Formula	Space group	Case	Theory	Remark	Result
AuIn	P63/mmc	-	HSE06	without LO-TO splitting	highest optical phonon frequency at Γ 149 cm⁻¹
Ga3AlAsSb3	Cm	-	r2SCAN+D3(BJ)	-	computed E_gap 0.42 eV
K2MgSnS4	I-42m	-	MACE-MPA-0 (machine-learned potential)	-	average volume per atom 26.2 Å³/atom
WRu2Si	P4/mmm	-	PBEsol	-	bulk modulus B0 314 GPa
TaW3	Immm	-	LDA	-	electronic DOS in a window of about ±0.2 eV centered on the Fermi energy 0.368 states/eV per atom; ⟨vF⟩ 8.121 10⁵ m/s
MgZnO2	I41/amd	-0.75% biaxial strain in the (001) plane	PBEsol	-	energy relative to the unstrained structure 1.154 meV atom⁻¹; average in-plane stress (tensile positive) -2.106 GPa
Ti2MoNi	Cmmm	-	BLYP	-	computed E_gap 0.00 eV
ordered LiGaS0.5Te1.5	C2	-	optB88-vdW	-	average electron effective mass 0.26 m_e